Task: estimate the DFT-LDA result for ReRbCsO4 (I-4, tetragonal) (remark: doubtful: the gap is so narrow that the bands may be inverted).
Answer: conduction-band effective mass 1.85 m_0

Task: estimate the GGA-PBEsol result for LuGaB2O6 (R-3) (+1.5% biaxial strain in the (0001) plane).
Answer: conduction-band effective mass 0.56 m_0

Q: What does GGA-PBEsol give for InTlNa2I4 (Imma, orthorhombic)?
A: The conduction-band effective mass is 0.42 m_0.

Task: estimate the r²SCAN result for YBO2Se (Cmc21) (+2.4% uniaxial strain along [010]).
Answer: conduction-band effective mass 2.21 m_0

Q: What does HSE give for MgLa2SnO6 (R-3)?
A: The conduction-band effective mass is 0.64 m_0.

Task: estimate the BLYP result for 15R-carborundum ([11-20], [1-100] shear strain component = +0.75%) (remark: doubtful).
Answer: conduction-band effective mass 0.37 m_0
Experimentally, unstrained SiC (15R, R3m) has an electron mass of 1 m_e.

Q: What does r²SCAN give for Mg2P2O7 (dimagnesium diphosphate) (P21/c, monoclinic)?
A: The conduction-band effective mass is 0.46 m_0.

Task: estimate the GGA-PBEsol result for RhCaRbF6 (F-43m, cubic).
Answer: conduction-band effective mass 1.76 m_0

Q: What does r2SCAN+SOC give for trirutile-type magnesium ditantalate?
A: The conduction-band effective mass is 1.56 m_0.

Q: What does HSE give for LuSb2O4Cl (P4/mmm, tetragonal)?
A: The conduction-band effective mass is 0.28 m_0.

Task: estimate the AK13 result for Hf2FePtSb2 (I-42d) (+2.4% biaxial strain in the (001) plane) (remark: doubtful).
Answer: conduction-band effective mass 3.65 m_0

Task: estimate the HSE result for CaAl2S4 (calcium thioaluminate) (I4/m, tetragonal).
Answer: conduction-band effective mass 0.33 m_0

Q: What does r²SCAN give for MoPbF6 (P312, trigonal) (remark: doubtful)?
A: The conduction-band effective mass is 4.91 m_0.

Task: estimate the TPSS result for GaInSc2O6 (R3, rhombohedral) (ordered R3 structure with 67% unlike-atom pairs).
Answer: conduction-band effective mass 0.42 m_0

Task: estimate the HSE06+D3(BJ) result for C12H24N2S2 (P-1, triclinic) (under an applied pressure of 4.5 GPa).
Answer: conduction-band effective mass 2.21 m_0

Task: estimate the GGA-PBEsol result for RbCs3F4 (Im-3m, cubic).
Answer: conduction-band effective mass 0.41 m_0

Task: estimate the AK13 result for alpha-cristobalite germanium(IV) oxide ((100)-plane biaxial strain: +2.4%, cell clamped out of plane).
Answer: conduction-band effective mass 0.66 m_0

Q: What does r2SCAN+rVV10 give for Kr (krypton) (P63/mmc, hexagonal) (under an applied pressure of 4 GPa)?
A: The conduction-band effective mass is 0.37 m_0.
Measurements on Kr (solid, Fm-3m) at ambient pressure find an electron mass of 0.5 m_e (from Wannier series of methyl iodide impurity, impurity absorption spectra).

Q: What does GGA-PBEsol give for NaYCl2Br2 (R3m)?
A: The conduction-band effective mass is 1.57 m_0.

Task: estimate the HSE result for Pb2Hg2SSe3 (P3m1).
Answer: conduction-band effective mass 0.23 m_0

Task: estimate the GGA-PBEsol result for AlAg2BO4 (I-4, tetragonal).
Answer: conduction-band effective mass 0.37 m_0

Task: estimate the DFT-LDA result for Mg8SeTe7 (Pmm2, orthorhombic).
Answer: conduction-band effective mass 0.18 m_0

Q: What does r²SCAN give for CsNa2AsSe4 (I-42m)?
A: The conduction-band effective mass is 0.78 m_0.

Q: What does GGA-PBEsol give for Mo2Ba3O9 (R-3m, rhombohedral)?
A: The conduction-band effective mass is 0.96 m_0.